Calculated properties

KLiTa2O6 (space group R32)
functional: DFT-PBE
remark: doubtful: it includes the strain energy of another functional's geometry
E_form: -2.59 eV atom⁻¹